formula, case, functional, remark, result
bare W(110) surface, "reaction Mo(cht)(CO)3 → Mo(cht)(CO)2* + CO* (Mo(cht)(CO)3 = tricarbonyl(cycloheptatriene)molybdenum) at a full inhibitor layer of 3-hexyne (bound by hexyne → C6H9* + ½ H2; 3.4 per nm²), less one molecule per cell,, surface cell area 1.48 nm², p = 10 Pa", transition-state theory on optB88-vdW//r2SCAN+rVV10, "not checked against measurements; a spectator ligand has slipped on or left its metal; from a constrained structure, not a true saddle; the rate leaves out the wait in a deeper state, so may be far too fast; the top may be a constrained point on the way into the layer; with estimated vibrations", log10 of the reverse rate constant in s⁻¹ at 250 °C -5.8
bare TiN(100) surface, "reaction [C4H9S]* + MoO2Br2 → Br* + [C4H9S]MoO2Br* at a full inhibitor layer of butanethiol (bound by BuSH → C4H9S* + ½ H2; 5.6 per nm²), less one molecule per cell,, surface cell area 1.78 nm², p = 10 Pa", transition-state theory on rev-vdW-DF2//r2SCAN+rVV10, "not checked against measurements; a higher saddle may lie on the way; from a constrained structure, not a true saddle; in the adsorbed product the ligand only bridges to the surface; other bonds change too; the reference layer relaxed to a lower form; the top is only an upper limit; the top may be a constrained point on the way into the layer; the top of the way in, as none of the reaction's own was located; with estimated vibrations", log10 of the reverse rate constant in s⁻¹ at 400 °C -1.3
bare Ru(0001) surface, "reaction C6H13S* → C6H13* + S* at a full inhibitor layer of hexanethiol (bound by HexSH → C6H13S* + ½ H2; 5.7 per nm²), supercell area of 1.57 nm²", transition-state theory on r2SCAN+rVV10, this method missed its lab check on layers' densities and losses; the products may lie far above their lowest places; with estimated vibrations, log10 of the reverse rate constant in s⁻¹ at 250 °C 9.8
amorphous Al₂O₃ surface with an OH density of 7.2 nm⁻², "reaction O-[C4H12NSi]* + WCl5 → O-WCl4* + [C4H12NSi]Cl at a full inhibitor layer of bis(dimethylamino)dimethylsilane (bound by SiMe2(NMe2)2 + H* → SiC4H12N* + C2H7N; 1.8 per nm²), surface cell area 1.11 nm², p = 10 Pa", transition-state theory on r2SCAN+rVV10, "not checked against measurements; from a constrained structure, not a true saddle; one patch of a glass that a learned potential made; the slab has a lower form; the true top may be higher; with estimated vibrations", log10 of the reverse rate constant in s⁻¹ at 400 °C 7.9; log10 of the reaction probability at 400 °C -1.6
bare Mo(110) surface, "reaction C4H10O3P* → C4H10O2P* + O* at a full inhibitor layer of butylphosphonic acid (bound by BuPO3H2 → PC4H10O3* + ½ H2; 5.9 per nm²), supercell area of 1.54 nm²", transition-state theory on r2SCAN+rVV10, this method missed its lab check on layers' densities and losses; a structure isn't fully relaxed; other bonds change too; the products may lie far above their lowest places; with estimated vibrations, log10 of the reverse rate constant in s⁻¹ at 250 °C -2.8
bare Cu(111) surface, "reaction Hf(NMe2)4 → C8H23HfN4* + H* (by C-H scission; Hf(NMe2)4 = tetrakis(dimethylamido)hafnium) at a full inhibitor layer of butanoic acid (bound by nPrCOOH → C4H7O2* + ½ H2; 6.1 per nm²), less one molecule per cell,, surface cell area 1.48 nm², p = 10 Pa", transition-state theory on r2SCAN+rVV10, "not checked against measurements; a product has no bond to the surface, and might desorb; an unconfirmed saddle; the inhibitors move aside, over an unknown barrier; with estimated vibrations", log10 of the reverse rate constant in s⁻¹ at 250 °C 2.7
bare amorphous HfO2, "reaction HfCp(NMe2)3 → Hf(C5H5)(NMe2)2* + NMe2* (HfCp(NMe2)3 = (cyclopentadienyl)tris(dimethylamido)hafnium), 1.19 nm² cell, gas at 10 Pa", transition-state theory on ωB97M-V//r2SCAN+rVV10, r2SCAN+rVV10 missed its lab check on sticking probabilities; one patch of a glass that a learned potential made, log10 of the reverse rate constant in s⁻¹ at 250 °C -0.2; log10 of the reaction probability at 250 °C 0.0